* V_O+N near the a-Al2O3/ZnO(11-20) interface, 0.5 Å into the ZnO from interface 1: TASK (remark: one site in one model; a metastable level in HSE06; includes a wider rearrangement of the stack; the same calculation in HSE06 missed its lab check) transition level above valence band of ZnO (+3/+2) 1.61 eV